DFT results

| Formula | Symmetry | System | Method | Electron affinity (EA) [eV] |
|---|---|---|---|---|
| Ba2GeS4 | Pnma | (010) surface, ending in S over Ba2GeS2, from the bulk band edges | r2SCAN+rVV10 | 3.20 |
| Ag2CuFeF7 | C2/c | (001) surface, terminated by a half-occupied layer of F, with F and F beneath, from the bulk band edges | HSE06 | 4.78 |
| Ba3Ge2B6O16 | P-1 | (001) surface, O-terminated, with Ge, O, O and O beneath, from the bulk band edges | r²SCAN | 5.03 |
| Ge7Si9 | Pm | (100) surface, Ge3Si-terminated, with GeSi3 beneath, from the bulk band edges | r²SCAN | 4.22 |
| CuGaTeSe | I212121 | (011) surface, Se-terminated, with Ga beneath, from the bulk band edges | HSE06 | 4.23 |
| Ge3TeSe2 | P3m1 | (11-20) surface, Ge3TeSe2-terminated, with Ge3TeSe2 beneath, from the bulk band edges | r2SCAN+rVV10 | 4.17 |
| Sr2MgGe2O7 | P-421m | (001) surface, ending in 2 Sr over 2 O, from the bulk band edges | r²SCAN | -0.57 |
| Ba3Sc4O9 | R-3m | (02-27) surface, ending in Ba3Sc4O9 over Ba3Sc4O9, from the bulk band edges | r²SCAN | 0.59 |
| Ag3NbSe2S2 | Cmm2 | (110) surface, terminated by a half-occupied layer of Ag, with Se beneath, from the bulk band edges | HSE06 | 2.61 |
| Ba3B6O11F2 | P21 | (001) surface, BaO-terminated, with BO beneath, from the bulk band edges | HSE06 | -0.65 |
| MgCdS2 | P-4m2 | (112) surface, MgCdS2-terminated, with MgCdS2 beneath, from the bulk band edges | r²SCAN | 3.91 |
| BaGaAlSe4 | P4/nbm | (210) surface, terminated by BaSe (out of BaGaAlSe2), with Se, GaAlSe (out of BaGaAlSe2) and Se beneath, from the bulk band edges | r2SCAN+rVV10 | 2.46 |